compound  symmetry  system  theory  lowest optical phonon frequency at Γ (imaginary shown as negative) [cm⁻¹]
Al2AsSb  R3m  +1.5% shear strain between [1-100] and [0001]  PBE+D3(BJ)  57.97
CuCdAlO3  P3m1  -  MACE-MPA-0 (machine-learned potential)  -95.10